First-principles data

When the (110) Ba3Bi2(PO4)4 surface (C2/c) (O (out of 3 O) termination above 2 O (out of 3 O) and Ba, from the bulk band edges) is calculated with DFT (r2SCAN), the electron affinity is 1.89 eV.
When a neutral vacant Rh site in WRh3 (P63/mmc) (Rh-rich) is calculated with DFT (r2SCAN), the unrelaxed formation energy is 2.69 eV and the change of net moment is 0.0 μB.
We ran r²SCAN+rVV10 on Ni3RhTe8 (C2/m) and found that its layer spacing in the crystal is 5.30 Å and its shortest contact between layers is 3.46 Å.
We ran hybrid DFT (HSE06) on N substituting for O in zinc peroxide (ZnO2) (Pa-3) and found that its transition level above valence band (+1/0) is 0.52 eV, its transition level below conduction band (+1/0) is 3.95 eV, its transition level above valence band (0/-1) is 2.13 eV and its transition level below conduction band (0/-1) is 2.34 eV.
When the (101) Ga2GeS surface (I-42d) (a half-occupied layer of Ga termination above Ge, Ga and Ge, from the bulk band edges) is calculated with DFT (r2SCAN), the electron affinity is 3.78 eV.
When the (110) tetragonal indium monotelluride surface (I4/mcm) (a half-occupied layer of In termination above Te) is calculated with r²SCAN+rVV10, the outer atoms move out from slab middle (In) is -0.41 Å.
We ran hybrid DFT (HSE06) on the (010) surface of La2W2O9 (P-1) (ending in 2 O over La, from the bulk band edges) and found that its ionization energy is 7.61 eV.
We ran DFT (r2SCAN) on the (101) orthorhombic barium orthosilicate surface (Pnma) (2 O termination above Ba, from the bulk band edges) and found that its ionization energy is 5.12 eV.
When the (110) M-type gadolinium tantalate surface (GdO termination above O, from the bulk band edges) is calculated with DFT (r2SCAN), the electron affinity is 0.96 eV.
When Al substituting for Si complexed with Hf substituting for Si in beta-silicon nitride (P63/m) is calculated with hybrid DFT (HSE06), the binding energy (positive if they attract) (Al_Si(0) + Hf_Si(0) → Al_Si–Hf_Si(0)) is 0.08 eV and the binding energy (positive if they attract) (Al_Si(-1) + Hf_Si(0) → Al_Si–Hf_Si(-1)) is -0.03 eV.
We ran DFT (r2SCAN) on the (101) ZrIrSi surface (Pnma) (ZrSi termination above Zr) and found that its tensile surface stress averaged over directions is 1.4 N/m.
We ran DFT (r2SCAN) on the (100) LuCuAs2 surface (P4/nmm) (LuCuAs2 termination above LuCuAs2) and found that its tensile surface stress averaged over directions is 0.5 N/m.
When the (130) CaLaCuSe2S surface (Cmcm) (Cu termination above CaS) is calculated with DFT (r2SCAN), the tensile surface stress averaged over directions is 0.9 N/m.
When Ni substituting for Mg in Mg2Si2As3P (C2) (in the growth that favours it most) is calculated with r²SCAN with HSE06 band edges, the formation energy with Fermi level at valence band top (charge +3) is 1.92 eV, the formation energy with Fermi level at valence band top (charge +2) is 1.22 eV, the formation energy with Fermi level at valence band top (charge +1) is 1.03 eV, the formation energy with Fermi level at valence band top (charge 0) is 1.24 eV, the formation energy with Fermi level at valence band top (charge -1) is 2.39 eV and the formation energy with Fermi level at valence band top (charge -2) is 4.53 eV.
When Cr substituting for Cu in Cu2In2SeS3 (C2) is calculated with r²SCAN with HSE06 band edges, the zero phonon line (hole capture at charge 0) is 0.92 eV, the relaxation energy (hole capture at charge 0) is 0.11 eV, the emission peak if radiative (hole capture at charge 0) is 0.81 eV and the emission width at 300 K (hole capture at charge 0) is 0.18 eV.
When Mo substituting for vanadium in RbCu2VS4 (Ama2) is calculated with r²SCAN with HSE06 band edges (remark: further charges may be stable), the transition level above valence band (+1/0) is 1.28 eV and the transition level below conduction band (+1/0) is 0.86 eV.
We ran r²SCAN+rVV10 with HSE06 band edges on N substituting for S in Mg2Ga2SeS4 (P-3m1) (site 2d at 1/3 2/3 0.4, in the growth that favours it most) and found that its formation energy with Fermi level in mid gap is 1.54 eV.
We ran DFT (r2SCAN) on the (111) NbCoRuZn surface (F-43m) (a half-occupied layer of Co termination above Zn and, on the other side, a half-occupied layer of Co termination above Nb) and found that its mean surface energy is 2.63 J/m² and its mean tensile surface stress averaged over directions is 1.2 N/m.
When the (100) ordered W0.5Mo0.5O3 surface (Amm2) (a half-occupied layer of O termination above WO2, from the bulk band edges) is calculated with hybrid DFT (HSE06), the ionization energy is 8.75 eV.
When a vacant Se site in RbAgSe4 (P212121) (site 4a at 0.13 0.68 0.62, in the growth that favours it most) is calculated with r²SCAN+rVV10 with HSE06 band edges (remark: further charges may be stable), the formation energy with Fermi level in mid gap is 0.86 eV.
When the (01-11) Sr3Cr2MoO9 surface (P-3m1) (Cr2MoO6 termination above Sr3O3, from the bulk band edges) is calculated with hybrid DFT (HSE06), the ionization energy is 6.17 eV.
We ran r²SCAN+rVV10 with HSE06 band edges on N substituting for Se in ordered GeSe0.5S0.5 (Pmc21) (remark: further charges may be stable) and found that its transition level above valence band (0/-1) is 0.27 eV and its transition level below conduction band (0/-1) is 1.28 eV.
When a vacant S site in InSiS3 (C2/m) (site 4i at 0.43 0 0.74) is calculated with DD-RSH-CAM, the transition level above valence band (0/-1) is 1.87 eV, the transition level below conduction band (0/-1) is 0.74 eV, the transition level above valence band (-1/-2) is 2.12 eV and the transition level below conduction band (-1/-2) is 0.49 eV.
We ran DFT (r2SCAN) on the (0001) Zr5AgSn3 surface (P63/mcm) (ZrAg (out of Zr2Ag) termination above Zr3Sn3 and, on the other side, Zr (out of Zr2Ag) termination above Zr3Sn3) and found that its mean surface energy is 1.55 J/m² and its mean tensile surface stress averaged over directions is 1.4 N/m.
We ran r²SCAN+rVV10 on the (100) ordered Mg0.5Zn0.5Se surface (Pmn21) (MgZnSe2 termination above MgZnSe2) and found that its surface energy is 0.53 J/m2.
We ran DD-RSH-CAM on Si on P's site in YP5 (P21/m) (site 4f at 0.38 0.59 0.05) and found that its transition level above valence band (0/-1) is 0.19 eV and its transition level below conduction band (0/-1) is 0.45 eV.
When As migration by the interstitial mechanism in Si (diamond-cubic, charge +1) is calculated with DFT (r2SCAN) (remark: In r2SCAN a form with the displaced host atom further from the guest, or the host further rearranged, lies up to 0.1 eV below the lowest compact form), the migration barrier (in all three dimensions) is 0.11 eV.
We ran r²SCAN+rVV10 on the (001) surface of C13H14Cl2N2Zn (P21/m) (ending in Cl over 2 H) and found that its surface energy is 0.13 J/m2.
When the (001) Ca3Ag2Zn surface (P4/mmm) (Ca termination above Zn and, on the other side, Ag termination above Ca and Ag) is calculated with DFT (r2SCAN), the mean surface energy is 0.80 J/m² and the mean tensile surface stress averaged over directions is 0.2 N/m.
When Si substituting for Ga in ordered Ga0.875Al0.125As (F-43m) (site 4a at 0 0 0, in the growth that favours it most) is calculated with r²SCAN with HSE06 band edges (remark: further charges may be stable), the formation energy with Fermi level at valence band top (charge +1) is -0.37 eV, the formation energy with Fermi level at valence band top (charge 0) is 1.08 eV and the formation energy with Fermi level at valence band top (charge -1) is 3.28 eV.
When Tb substituting for Li in Li4WO5 (P-1) (site 2i at 0.07 0.19 0.7, in the growth that favours it most) is calculated with r²SCAN with HSE06 band edges (remark: further charges may be stable), the formation energy with Fermi level at valence band top (charge +2) is -5.95 eV, the formation energy with Fermi level at valence band top (charge +1) is -2.42 eV, the formation energy with Fermi level at valence band top (charge 0) is 1.96 eV, the formation energy with Fermi level at valence band top (charge -1) is 6.26 eV and the formation energy with Fermi level at valence band top (charge -2) is 10.36 eV.
We ran hybrid DFT (HSE06) on Li on Mg's site in MgCd4S5 (I-4) and found that its transition level above valence band (+1/-1) is 0.58 eV and its transition level below conduction band (+1/-1) is 2.00 eV.